a learned potential, in random cells that it relaxed and DFT didn't run on V7Fe17Ga4Al4 (I4/mmm), pair: Fe V finished: MLIP ordering energy (MLIP-relaxed cells, no DFT relaxation) = 141 meV atom⁻¹
a learned potential, in random cells that it relaxed and DFT didn't run on Zr2MnCo4SnSb2 (P3m1), pair: Sb Sn finished: MLIP ordering energy (MLIP-relaxed cells, no DFT relaxation) = 14 meV atom⁻¹